Computed values

At the transition-state theory on rev-vdW-DF2//r2SCAN+rVV10 (no better than guessing on published processes) level, the initial uptake of tricarbonyl(1,3-cyclohexadiene)ruthenium after the inhibitor bis(dimethylamino)dimethylsilane (100 Pa; a full layer wherever it stays) on adsorbate-free TiN(100) paired with non-crystalline SiO₂ bearing 4.1 OH per square nanometre (P_prec = 10 Pa) (remark: this method missed its lab check on sticking probabilities; first steps on ideal surfaces, not a film's selectivity; one patch of a glass that a learned potential made; the limits are for a further step that takes 1 s or no time; the slab has a lower form; this approach missed its lab check on selectivity; uptake on SiO2 may be too high; uptake on TiN(100) is rough) shows a lower-bound estimate of the decadic logarithm of the uptake-rate ratio of TiN(100) to SiO₂ at 150 °C of 13.8, a lower-bound estimate of the decadic logarithm of the uptake-rate ratio of TiN(100) to SiO₂ at 250 °C of 10.9, an upper end of the estimated range of log10 of the TiN(100)-to-SiO₂ uptake rate ratio at 150 °C of 18.8 and an upper end of the estimated range of log10 of the TiN(100)-to-SiO₂ uptake rate ratio at 250 °C of 14.7.